Computed values

* bond cleavage in gaseous WO2H⁻ yielding WO2⁻ and a neutral H atom: ωB97M-V//ωB97X-D3(BJ) (remark: not checked against measurements; a ground state's spin is unsure; spin-contaminated) ΔE of dissociation at 0 K 3.34 eV